Crystal, Symmetry, Theory, Result
La3NiAl3Sn2, P-62m, DFT (r2SCAN), Drude plasma frequency 2.80 eV; rms band velocity at the Fermi level 3.42 ×10⁵ m/s; bulk resistivity × electron mean free path 23.6 ×10⁻¹⁶ Ω m²; lowest Drude plasma frequency 2.52 eV; largest principal plasma frequency 2.92 eV; resistivity scaling figure of merit ρλ for the best axis 22.0 ×10⁻¹⁶ Ω m²
La15Mg4In, P4/mmm, DFT (r2SCAN), La 5d orbital occupancy per atom 2.5; occupied La 5d band center relative to the Fermi level -0.87 eV; La 4f orbital occupancy per atom 0.1; occupied La 4f band center relative to the Fermi level -0.61 eV; In 5s orbital occupancy per atom 1.2; occupied In 5s band center relative to the Fermi level -5.21 eV